Simulation summary

| Crystal | Space group | System | Functional | Density of states N(E) averaged over approximately EF ± 0.2 eV [states/eV per atom] |
|---|---|---|---|---|
| Ti2PS2 | R-3m | atomically thin sheet, 2 monolayers | HISS | 0.359 |